Simulation summary

Calculations on CsScZnF6 [#149] with r2SCAN meta-GGA yield a volume of 18.7 Å³ per atom.